* Al4GaP3As2 (space group Cm), neutral As vacancy (next to 3 Al and 1 Ga), 30-atom cell: r2SCAN net spin moment of the cell 1 μB, largest spin moment on one atom 0.144 μB
* tetragonal Cd₂Hg₂ZnSe₅ (space group I-4m2, no. 119), (100) surface plane, t_film = 4.2 Å: HSE06 mean distance to the nearest neighbour 2.524 Å, distance between the film's outermost nuclei 2.691 Å, shortest distance between two atoms 2.379 Å
* orthorhombic HfTiZrNi₄Si₄ (space group Imm2, no. 44): HSE06 transverse speed of sound in a polycrystal 4.012 km/s, elastic Debye temperature 555.8 K
* Cd6STe5 (space group C222): PBEsol (remark: doubtful: it relaxed to a cell whose proportions differ from the given one's by over 8%) theoretical widest gap near the Fermi level 0.593 eV, theoretical gap between filled and empty levels 0.593 eV